First-principles data

Q: What does r2SCAN meta-GGA give for YAl7V24O72 (space group P-1)?
A: The cell volume per atom is 14.8 Å³ per atom.

Q: What does r²SCAN+rVV10 give for monoclinic Sc6As2S (space group C2/m, no. 12)?
A: The formation energy from the elements is -1.23 eV/atom.